DFT results

With r²SCAN, we obtain for the (111) surface of Fr2PdBr6 [Fm-3m] (18.6 Å film) an E_vac − E_VBM of 6.32 eV. With r²SCAN, we obtain for the (110) facet of RuRhAlSi [F4̄3m] (4.2 Å thick film) an average nearest-neighbor distance of 2.454 Å, a geometric slab thickness excluding atomic radii of 2.225 Å and a closest atom–atom distance of 2.421 Å.